{"formula": "NiSi2", "sg": "Fm-3m", "case": "free-standing 1.34 nm diameter [110] nanowire, 41 atoms per repeat, as Ni14Si27", "xc": "RPBE on rescaled r²SCAN geometries", "remark": "not checked against measurements", "energy per atom relative to the bulk crystal at 0 K (excess atoms referenced to Ni metal) [eV/atom]": 0.281, "E_excess/A_nominal at 0 K (surplus atoms vs. metallic Ni) [J/m²]": 1.12}
{"formula": "NiAl", "sg": "Pm-3m", "case": "freestanding 3.04-nm-thick (110)-oriented thin film, 15 monolayers", "xc": "PBEsol on rescaled r²SCAN geometries", "remark": "not checked against measurements", "E − E_bulk per atom at 0 K [eV/atom]": 0.087, "(E − E_bulk)/A at 0 K (A the nominal surface area) [J/m²]": 1.81}